DFT results

| Compound | Space group | Case | Theory | Substitution energy [eV] |
|---|---|---|---|---|
| rhombohedral Ir1 Ni1 | R-3m | Pt atom occupying a Ni lattice site, site fraction 1/16 | GGA-PBEsol | 0.09 |